Compound  Symmetry  System  Method  Remark  Result
dissociative ionization of gas-phase SiH2(NCO) by electron impact to give SiH(NCO)⁺ + H + 2e⁻  -  -  CCSD(T)//ωB97X-D3(BJ)  not checked against measurements  0 K thermochemical threshold energy 11.36 eV
gaseous Zr(NMe2)  -  -  r2SCAN-D4//PBE0-D3(BJ)  a ground state's spin is unsure  energy of the quartet relative to the doublet -4.5 kJ/mol
bixbyite In2O3  Ia-3  interstitial N, charge 0, spin 1/2, about C1 symmetry, nucleus: In with 6 O at 2.12 to 2.34 Å and 1 N at 2.13 Å, 2.13 Å from the atom with the most spin  PBEsol on HSE06 geometries  the isotropic part lacks core polarization  A_iso(¹¹⁵In) -83.3 MHz; ¹¹⁵In anisotropic HF coupling A_aniso (A∥ = A_iso + 2A_aniso) -1.16 MHz
gas-phase EI fragmentation pathway WCl4(OH) + e⁻ → [WCl4]⁺ + OH + 2e⁻  -  -  PBE0-D3(BJ)//ωB97X-D3(BJ)  not checked against measurements  0 K thermochemical threshold energy 11.55 eV
Ti-alloyed polar Pca2₁ Hf0.5Zr0.5O2 with Ti on 6.25% of cation sites  -  lattice-matched to the polar phase's (111) plane under -2% biaxial strain, own minimum-energy orientation, cation disorder from a single Hf15Zr15Ti2O64 SQS  LDA  not checked against measurements  energy above the polar Pca2_1 film -0.4 meV per formula unit
a-SiCN:H with 21 at.% H (modeled as Si46N32C26H28)  -  reaction Si-C + H2O → Si-OH + H-C of one molecule with one Si-C bond, bond with min. ETS among those tested  r2SCAN+rVV10  barely checked against measurements; the glass is a bond-switching model; this glass's gap and easiest reactions may be those of defects; probably about 0.2 eV too low, to judge by coupled cluster on molecules  reaction barrier measured from the molecule's most stable state beside the bond 0.69 eV
bare Cu(111)  -  MoOCl4 adsorbed, 0.88 nm² cell, gas at 10 Pa  transition-state theory on optB88-vdW//r2SCAN+rVV10  not checked against measurements  log10(equilibrium coverage) of the molecularly adsorbed species at 250 °C, as a fraction of sites and with reactions neglected 0.0
pristine Ru(0001)  -  surface Ru atom (bonded to 9 Ru, and to Cl of the adsorbate; level with the adsorbate-free surface's top heavy atom; one of 2 alike) beside intact adsorbed Si(nPr)Cl3, adsorbed at a surface density of 0.99 × 10¹⁴ per cm²  RPBE ΔSCF on r2SCAN+rVV10 geometries  its lab check passed, but had no case like this; at best metastable, as a reacted form is lower  binding energy Eb of the ruthenium 3d5/2 level with respect to the Fermi energy after calibration to one experimental line 279.69 eV; Ru 3d5/2 BE shift from the substrate signal -0.30 eV
gas-phase reaction Mo(NMe2)4 + HF → MoF(NMe2)3 + HNMe2  -  -  CCSD(T)//PBE0-D3(BJ)  not checked against measurements  ΔH_298K for the reaction -35.0 kJ/mol
F interstitial in low-density amorphous InGaZnO4 (5.24 g/cm³)  -  charge: -1, species: fluoride, F neighbors: Ga 1.96 Å, In 2.38 Å, In 2.54 Å  r²SCAN  a learned potential made the glass  ω_max of the defect (harmonic, host fixed) 385 cm-1; q_Bader of that F -0.81 e
pyridine adsorbed on TiN(111), with a full layer of O in the places of the next N  -  undissociated, 1.08 molecules/nm²  r2SCAN+rVV10  not checked against measurements; an idealized termination; a bond of the surface opens  adsorption energy (negative if bound) -0.89 eV
hydrogenated a-SiC containing 42 atom % H (Si40C44H60 supercell)  -  reaction Si-C + HF → Si-F + H-C of one molecule with one Si-C bond, at a representative 1.95 Å Si–C bond, with the attacked Si coordinated by 1 H and 3 C, and the leaving C by 4 Si at 108°, 109° and 110° to that bond  rev-vdW-DF2 on r2SCAN+rVV10 geometries  the same calculation in r2SCAN+rVV10 missed its lab check on reaction energies; the glass is a bond-switching model  reaction energy relative to the gas-phase molecule and the pristine glass (negative = exothermic) -0.58 eV
lone antimony atom on a free-standing one-layer 1T-PtSe2 membrane with two Se vacancies, one in each face and as near each other as possible  -  landing site, 46 atoms in the sheet supercell  HSE06+rVV10 on r2SCAN+rVV10 geometries  -  energy of the highest occupied state referenced to the atom-side vacuum level -5.83 eV; LUMO energy relative to the vacuum level on the atom's side -5.29 eV
gas-phase dissociative electron attachment e⁻ + AlCl2(OMe) → AlCl2⁻ + OCH3  -  -  ωB97M-V//ωB97X-D3(BJ)  not checked against measurements  0 K thermochemical threshold energy 2.41 eV
gaseous ZnBr2  -  at 10 Pa with 100 Pa N2 as the bath gas  unimolecular rate theory on ωB97M(2)//PBE0-D3(BJ)  the same calculation in ωB97M-V missed its lab check on main-group rates  upper bound on the total one-step unimolecular decomposition rate constant, as log10(k/s⁻¹), at 100 °C -40.7; upper bound on the total one-step unimolecular decomposition rate constant, as log10(k/s⁻¹), at 200 °C -29.8; upper bound on the total one-step unimolecular decomposition rate constant, as log10(k/s⁻¹), at 300 °C -22.8; upper bound on the total one-step unimolecular decomposition rate constant, as log10(k/s⁻¹), at 400 °C -17.9
Ge(100)(2×1) with two H atoms per dimer (one on each Ge)  -  etch step (*Ge)2(*GeH)GeH + HF(g) → (*Ge)2(*GeH)GeF + H2(g) (HF replacing H), in-plane cell area of 1.28 nm²  r2SCAN+rVV10  -  Δμ⊥ per cell (initial surface → TS, outward positive) -0.05 e Å; Hirshfeld charge on the reacting Ge atom at the transition state 0.17 e; Hirshfeld charge on the reacting F atom at the transition state -0.27 e; outward dipole difference per cell, μ_final − μ_initial, between the surfaces after and before the step, with any gaseous product desorbed -0.22 e Å
gaseous HfO2  -  name: hafnium dioxide  ωB97M-V//ωB97X-D3(BJ)  -  adiabatic IP 9.00 eV
the aqueous cleavage of the Si-N bond of SiF3-NHSiH3 (a cluster model of silicon nitride) by HF with H3O⁺  -  3 further explicit waters, etchant at 1 mol/L, its parts already together, associative path  r2SCAN-D4/SMD//B3LYP-D4  this method missed its lab check; a structure keeps a stray imaginary mode  G_rel of the product complex (25 °C, reference: infinitely separated reactants) -66.0 kJ/mol
Nd-substituted wurtzite AlN (16.7% cation-site substitution)  -  zero pressure, single Al40Nd8N48 SQS realization, uniform (no nucleation or domain walls) switching through the layered hexagonal structure  r2SCAN+rVV10  4f levels left out  VTS per cation 22.74 Å^3; c/a (TS) 1.309; computed energy gap (at the transition state) 2.36 eV
reaction Rh(C2H4)2(Cp)* + O* → Rh(cyclo[CCHCHCHCH])(C2H4)2* + OH* on Rh(111) precovered with 10.2 O per nm²  -  A = 1.57 nm²  optB88-vdW//rev-vdW-DF2  the same calculation in rev-vdW-DF2 missed its lab check on clean surfaces' barriers; it binds differently on the clean surface; the clean surface's cell may differ in width  ETS(covered) − ETS(clean), both relative to the gas phase 0.95 eV
aqueous conversion of [Co(C2H3N3)2(H2O)4]²⁺ (octahedral, quartet, ligand bound by 2 ring N, protonated at ring N ×2) to [Co(C2H3N3)2(H2O)3]²⁺ (trigonal bipyramidal, quartet, ligand bound by 2 ring N, protonated at ring N ×2)  -  balanced by liquid water; ligand, in any protonation state: 1,2,4-triazole  LC-ωPBE-D3(BJ)/SMD//B3LYP-D4 with no outer waters  not checked against measurements  standard Gibbs free energy change at 25 °C 15.7 kJ/mol
amorphous multicomponent oxide with In, Ga and Zn cations in a mole ratio of 1:3:2  -  O atom (neighbours Zn at 1.96 Å (which has 5 O), Zn at 2.05 Å (5 O), Zn at 2.05 Å (5 O), In at 2.11 Å (6 O)), undefected host, quenched structure no. 3  r²SCAN  not checked against measurements; a learned potential made the glass  initial-state O 1s core-level shift (CLS) from the mean O binding energy in the defect-free film -0.28 eV
bare Si(100), with buckled dimers (p(2×2))  -  surface Si atom (bonded to 3 Si, and to Ge of the adsorbate; 0.3 Å below the adsorbate-free surface's top heavy atom) beside reacted GeH4 (split into GeH3 (on Si) and H (on Si)), coverage 0.85 per nm²  r2SCAN on r2SCAN+rVV10 geometries  other products may be lower  Bader effective charge of silicon in the ground state 0.13 e; q_Bader(Si) with the core hole (hole charge included) -1.24 e
amorphous Ga-Zn oxide (Ga:Zn = 1:5)  -  Zn atom (bonded to 4 O; 4.00 Å from the defect) at an O vacancy (charge 0; the missing O was bonded to 1 Ga and 3 Zn; nearest metals Zn at 1.3 Å, Zn at 1.6 Å, Zn at 1.8 Å, Ga at 2.3 Å and Zn at 3.3 Å)  r²SCAN  such values missed their lab check; a learned potential made the glass  C_Q(⁶⁷Zn) -26.2 MHz; EFG asymmetry parameter η 0.51
Ru substituting for Al at the (101)[010] symmetric tilt grain boundary in θ-CuAl2  -  4.34 solute atoms per nm²  r²SCAN  a lower structure of the clean boundary exists  shortest Ru–Al interatomic distance 2.45 Å; shortest Ru–Cu interatomic distance 2.57 Å; q_Bader(Ru solute) -2.80 e; grain boundary expansion relative to the clean boundary, measured along the boundary normal 0.17 Å
adsorbate-free CoSi2(111) cut to expose an intact Si-Co-Si sandwich layer  -  Cl atom (bonded to Si and Co of the surface) of reacted SiMe2Cl2 (split into C2H6ClSi (on Co) and Cl (on Co and Si)), adsorbed at a surface density of 0.91 × 10¹⁴ per cm²  r2SCAN+rVV10  other products may be lower  adsorbate–surface Cl–Si bond length 2.17 Å; adsorbate–surface Cl–Co bond length 2.39 Å; z − z(top heavy atom of the adsorbate-free surface) 1.7 Å
HZO  Pc, monoclinic  manganese at the hafnium position, atomically ordered alloy, global-minimum geometry for each charge state q  DD-r2SCAN  the supercell may bias an open shell's anisotropy; not checked against measurements  strain derivative of the formation energy in charge state 0 under tensile biaxial strain in the (001) plane 65 meV/%; dE_f/dε (uniaxial stress ∥ [100], tensile ε > 0, q = 0) -16 meV/%
fluorinated monoclinic HfO2(-111), with 18.3 F per nm²  -  ligand transfer F* + Al(CH3)3 → CH3* + AlF(CH3)2, which hands CH3 to a top Hf atom (originally bonded to 5 F and 3 O), 1.31 nm² cell  ωB97M-V//r2SCAN+rVV10  r2SCAN+rVV10 missed its lab check on barriers; a higher saddle may lie on the way; the starting site has a lower form; the surface is metastable, as it has a lower form  intrinsic activation energy (relative to the adsorbed reactant) 0.36 eV; transition state energy with respect to the separated reactants -0.45 eV; barrier for the reverse step, starting from the adsorbed products 0.76 eV; overall barrier including desorption (largest rise from any state to a later one) 1.39 eV
rutile TiO2 supercell (8 formula units) with 1 Sr and 2 Ta substituting for Ti atoms  -  stress-free monoclinic cell (Cm), most stable ordering examined, axes of the rutile prototype with a ≤ b, constant-strain values for one domain at 0 K  GGA-PBEsol  the same calculation in r2SCAN+rVV10 missed its lab check; the cell is polar, so this may be a frozen ferroelectric's response; undoped rutile TiO2 comes out much too soft  differential permittivity along c averaged over fields from −1 to +1 MV/cm 35.0; ΔPc at 1 MV/cm (E ∥ c, stiffer sense) 2.98 μC/cm²; stored energy per unit volume at 1 MV/cm applied along c in the stiffer sense 1.48 J/cm³; field-induced polarization at 1 MV/cm along c (softer field polarity) 3.04 μC/cm²; U_stored (E = 1 MV/cm, E ∥ c, softer polarity) 1.52 J/cm³
(110)-cut slab of B1-MgO (Fm-3m) with 10 cationic layers and vacuum on both sides  -  biaxially strained by -2%, no adsorbates  r2SCAN+rVV10  not checked against measurements  average surface M–O_4c bond length 2.04 Å; average q_Bader of surface O bound to 4 cations -1.64 e
PbNb3S6  P63/mcm, hexagonal  relaxed using the r2SCAN functional  PBEsol + Boltzmann transport with a constant mean free path  the same calculation in r2SCAN missed its lab check; so anisotropic that a polycrystal's value can lie far from the mean  Hall carrier density at 295 K from the absolute value of the average Hall coefficient 0.558 ×10²² cm⁻³; μH(295 K) per nm of mean free path 2.91 cm²/Vs
orthorhombic Pbca (antipolar) ZrO2 doped with Sc at a 6.25% cation-site fraction and O-deficient through 1.56% compensating and 1.56% uncompensated O-site vacancies  -  cell and ions relaxed to zero stress, single Zr30Sc2O62 SQS cell  r²SCAN  not checked against measurements  relative energy (polar Pca2_1 phase = 0) -5.7 meV per formula unit